Within transition-state theory on rev-vdW-DF2//r2SCAN+rVV10, the reaction [C4H9S]* + Ru(acac)2(CO)2 → acac* + [C4H9S]Ru(acac)(CO)2 (Ru(acac)2(CO)2 = bis(acetylacetonato)dicarbonylruthenium) at a full inhibitor layer of butanethiol (bound by BuSH → C4H9S* + ½ H2; 6.1 per nm²), less one molecule per cell, on bare copper(111) (A = 1.48 nm², P = 10 Pa) (remark: not checked against measurements; a lower path may exist; a surface atom is drawn up, over an unknown barrier; an inhibitor lifts off the surface, over an unknown barrier; from a constrained structure, not a true saddle; with estimated vibrations) is found to have a Arrhenius activation energy of the reaction from the adsorbed state (250 °C) of 4.47 eV, a log10 of the rate constant of the reaction from the adsorbed state in s⁻¹ (250 °C) of -30.2 and a log10 of the reaction probability per collision (250 °C) of -42.4. Within transition-state theory on r2SCAN+rVV10, the reaction Hf(NEtMe)4 → Hf(NEtMe)3* + NEtMe* (opening one of the surface's Si-O bonds; Hf(NEtMe)4 = tetrakis(ethylmethylamido)hafnium) on amorphous SiO2 with 4.1 Si-CH3 per nm² (1.45 nm² cell, gas at 10 Pa) (remark: this method missed its lab check on sticking probabilities; a lower path may exist; may include the release of crowding strain; one patch of a glass that a learned potential made; the saddle covers only part of the step; the slab may have a lower form) is found to have a Arrhenius activation energy of the reaction from the adsorbed state (250 °C) of 1.68 eV, a log10 of the prefactor of the reaction from the adsorbed state in s⁻¹ (250 °C) of 7.2, a log10 of the rate constant of the reaction from the adsorbed state in s⁻¹ (250 °C) of -9.0, a log10 of the reverse rate constant in s⁻¹ (250 °C) of -3.2 and a log10 of the reaction probability per collision (250 °C) of -21.1. The reaction Mo(CO)6 → Mo(CO)5* + CO* at a full inhibitor layer of butanoic acid (bound by nPrCOOH → C4H7O2* + ½ H2; 5.6 per nm²) on clean TiN(100) (A = 1.78 nm², P = 10 Pa) was studied in transition-state theory on r2SCAN+rVV10 (remark: not checked against measurements; from a constrained structure, not a true saddle; its electronic state is in doubt; with estimated vibrations), where its Arrhenius activation energy of the reaction from the adsorbed state (250 °C) equals 4.53 eV, its log10 of the rate constant of the reaction from the adsorbed state in s⁻¹ (250 °C) equals -33.0 and its log10 of the reaction probability per collision (250 °C) equals -45.9. The reaction [C3H5O]* + MoCl5 → Cl* + [C3H5O]MoCl4 at a full inhibitor layer of acetone (bound by acetone → C3H5O* + ½ H2; 4.7 per nm²) on bare W(110) (1.48 nm² cell, gas at 10 Pa) was studied in transition-state theory on rev-vdW-DF2//r2SCAN+rVV10 (remark: not checked against measurements; each molecule is taken to wait as the bound ion; from a constrained structure, not a true saddle; the adsorbed precursor is ionized, so this holds only at about one per cell; the top may be a constrained point on the way into the layer; with estimated vibrations), where its Arrhenius activation energy of the reaction from the adsorbed state (400 °C) equals 1.39 eV and its log10 of the rate constant of the reaction from the adsorbed state in s⁻¹ (400 °C) equals 1.7. The reaction O-H* + Ru(EtCp)2 → O-Ru(EtCp)* + EtCpH (Ru(EtCp)2 = bis(ethylcyclopentadienyl)ruthenium) at a full inhibitor layer of (dimethylamino)trimethylsilane (bound by SiMe3(NMe2) + H* → SiC3H9* + C2H7N; 3.1 per nm²), less one molecule per cell, on hydroxylated monoclinic HfO2(-111), with 2.3 terminal OH and 2.3 bridging OH per nm² (1.31 nm² cell, gas at 10 Pa) was studied in transition-state theory on rev-vdW-DF2//r2SCAN+rVV10 (remark: not checked against measurements; the reference layer relaxed to a lower form; with estimated vibrations), where its Arrhenius activation energy of the reaction from the adsorbed state (250 °C) equals 2.10 eV, its log10 of the rate constant of the reaction from the adsorbed state in s⁻¹ (250 °C) equals -7.1 and its log10 of the reaction probability per collision (250 °C) equals -24.3. Within transition-state theory on optB88-vdW//r2SCAN+rVV10, the reaction Co(CO)3(NO) → Co(CO)2(NO)* + CO* at a full inhibitor layer of (dimethylamino)trimethylsilane (bound by SiMe3(NMe2) → SiC5H14N* + ½ H2; 1.9 per nm²) on bare Ru(0001) (1.57 nm² cell, gas at 10 Pa) (remark: not checked against measurements; from a constrained structure, not a true saddle; the inhibitors move aside, over an unknown barrier; the top may be a constrained point on the way into the layer; with estimated vibrations) is found to have a Arrhenius activation energy of the reaction from the adsorbed state (250 °C) of 0.38 eV, a log10 of the rate constant of the reaction from the adsorbed state in s⁻¹ (250 °C) of 7.0, a log10 of the reverse rate constant in s⁻¹ (250 °C) of -16.7 and a log10 of the reaction probability per collision (250 °C) of -6.1.